Calculated properties

Within DFT-r2SCAN, a Ga atom (bonded to 4 O; to 5 O without the defect; 2.65 Å from the defect) at an O vacancy (charge +2; the missing O was bonded to 3 Ga; nearest metals Ga at 2.1 Å, Ga at 2.3 Å, Ga at 2.7 Å, Ga at 2.7 Å and Ga at 3.8 Å) in amorphous In-Ga mixed oxide with a molar In-to-Ga ratio of 1:5 (remark: such values missed their lab check; a learned potential made the glass) is found to have a quadrupole coupling C_Q of ⁷¹Ga of 20.7 MHz and a field-gradient asymmetry η of 0.73.
Within LAK on r2SCAN geometries, a Ga atom (bonded to 6 O; 2.85 Å from the defect) at interstitial H (charge -1; as a hydroxyl; nearest metals Ga at 2.4 Å, Ga at 2.5 Å, Ga at 2.8 Å, Ga at 3.0 Å and Ga at 3.2 Å) in amorphous Ga-Zn mixed oxide with a molar Ga-to-Zn ratio of 5:1 (remark: such values missed their lab check; a learned potential made the glass; metals trap two of the electrons; includes a lasting rearrangement of the glass) is found to have a quadrupole coupling C_Q of ⁷¹Ga of -14.3 MHz.
Within LAK on r2SCAN geometries, a Ga atom (bonded to 4 O; 3.76 Å from the defect) at interstitial H (charge -1; as a hydroxyl; nearest metals Zn at 2.4 Å, Zn at 2.4 Å, Zn at 2.6 Å, Zn at 2.7 Å and Zn at 3.2 Å) in amorphous Ga-Zn mixed oxide with a molar Ga-to-Zn ratio of 1:1 (remark: such values missed their lab check; a learned potential made the glass; metals trap two of the electrons; includes a lasting rearrangement of the glass) is found to have a quadrupole coupling C_Q of ⁷¹Ga of 26.8 MHz.
Within LAK on r2SCAN geometries, a Ga atom (bonded to 4 O; 3.43 Å from the defect) at an O vacancy holding one H (charge -1; as H on metal; the missing O was bonded to 3 Ga; nearest metals Ga at 1.4 Å, Ga at 1.7 Å, Ga at 2.1 Å, Ga at 3.1 Å and Ga at 3.5 Å) in am-Ga2O3 (remark: such values missed their lab check; a learned potential made the glass; metals trap two of the electrons) is found to have a quadrupole coupling C_Q of ⁷¹Ga of 9.6 MHz.
A Ga atom (bonded to 4 O; 2.33 Å from the defect) at interstitial H (charge -1; as H on metal; nearest metals In at 1.8 Å, Ga at 2.3 Å, Ga at 2.5 Å, In at 3.0 Å and In at 3.1 Å) in amorphous In-Ga mixed oxide with a molar In-to-Ga ratio of 1:2 was studied in DFT-r2SCAN (remark: such values missed their lab check; a learned potential made the glass; usually not the lowest form at this charge), where its quadrupole coupling C_Q of ⁷¹Ga equals 14.5 MHz and its field-gradient asymmetry η equals 0.71.
A Ga atom (bonded to 4 O; 3.53 Å from the defect) at interstitial H (charge -1; as H on metal; nearest metals Ga at 1.5 Å, Ga at 2.5 Å, Ga at 2.8 Å, Ga at 3.0 Å and Ga at 3.1 Å) in amorphous Ga-Zn mixed oxide with a molar Ga-to-Zn ratio of 2:1 was studied in DFT-r2SCAN (remark: such values missed their lab check; a learned potential made the glass; usually not the lowest form at this charge), where its quadrupole coupling C_Q of ⁷¹Ga equals -15.3 MHz and its field-gradient asymmetry η equals 0.40.
A Ga atom (bonded to 4 O; 2.92 Å from the defect) at an O vacancy with one H 3.2 Å away (charge -1; as H on metal; the missing O was bonded to 1 In and 2 Ga; the metals nearest to the vacant site are In at 1.7 Å, Ga at 1.7 Å, Ga at 2.2 Å, Ga at 2.6 Å and Ga at 3.5 Å) in amorphous In-Ga mixed oxide with a molar In-to-Ga ratio of 1:1 was studied in DFT-r2SCAN (remark: such values missed their lab check; a learned potential made the glass; metals trap two of the electrons, and in HSE06 such forms are almost never as stable as charge +1; includes a lasting rearrangement of the glass), where its quadrupole coupling C_Q of ⁷¹Ga equals 9.9 MHz and its field-gradient asymmetry η equals 0.40.
A Ga atom (bonded to 5 O; to 4 O without the defect; 3.17 Å from the defect) at an O vacancy (charge +2; the missing O was bonded to 1 Ga and 2 Zn; nearest metals Zn at 2.1 Å, Ga at 2.1 Å, Zn at 2.9 Å, In at 2.9 Å and Ga at 3.1 Å) in a-InGaZnO4 (cooling rate 3 K/ps) was studied in LAK on r2SCAN geometries (remark: such values missed their lab check; a learned potential made the glass; includes a lasting rearrangement of the glass), where its quadrupole coupling C_Q of ⁷¹Ga equals 19.5 MHz.